Simulation summary

GaZnAg(11-20) (P3m1), 5.8 Å thick film by DFT-HSE06 (remark: doubtful: it includes the strain energy of another functional's geometry) -> surface energy 0.8 J/m²
InZnCaBa(110) (F-43m), 8.3 Å thick film by DFT-r2SCAN -> surface energy 0.5 J/m²
Ag2SbF8(010) (C2/m), 7.7 Å thick film by DFT-HSE06 (remark: doubtful: it includes the strain energy of another functional's geometry) -> surface energy 0.1 J/m²
In4Rh3(0001) (R-3m), 14.5 Å thick film by PET-OMAD-S (machine-learned potential) -> surface energy 1.1 J/m²
Zn3BeSe4(11-20) (R3m), 5.8 Å thick film by PET-OMat-S (machine-learned potential) -> surface energy 0.3 J/m²
Sn2Ni2ScLa(10-10) (P-3m1), 15.3 Å thick film by DFT-HSE06 (remark: doubtful: it includes the strain energy of another functional's geometry) -> surface energy 1.6 J/m²
TaNi5 (C2/m), (100) surface, 11.4 Å film by DFT-HSE06 (remark: doubtful: it includes the strain energy of another functional's geometry) -> surface energy 2.4 J/m²
ThPo2Br2(110) (C2/m), 11.8 Å thick film by DFT-r2SCAN (remark: doubtful: it includes the strain energy of another functional's geometry) -> surface energy 0.2 J/m²
Pt2Ti2Mg(100) (P4/mbm), 11.3 Å thick film by HSE12s (remark: doubtful: it includes the strain energy of another functional's geometry) -> surface energy 2.3 J/m²
ordered Rb0.8K0.2F(001) (I4/m), 11.1 Å thick film by DFT-HSE06 -> surface energy 0.2 J/m²
CsBrF6(11-20) (R-3m), 14.4 Å thick film by DFT-PBEsol -> surface energy 0.1 J/m²
YSc2Pd4In (R-3m), (10-10) surface, 6.7 Å film by DFT-r2SCAN -> surface energy 1.4 J/m²